Calculated properties

We ran HSE06 hybrid DFT on Zn_Si-Fe_i in Si (charge -1, spin 3/2, about C3v symmetry, nucleus: Si with 4 Si at 2.35 to 2.36 Å, 4.61 Å from the atom with the most spin, mean of 3 alike) (remark: the isotropic part lacks core polarization) and found that its smallest-magnitude principal value of the ²⁹Si hyperfine tensor is -2.36 MHz, its ²⁹Si hyperfine parameter A_2 (principal values ordered by magnitude) is -2.49 MHz and its ²⁹Si principal hyperfine coupling constant of largest magnitude is -3.53 MHz.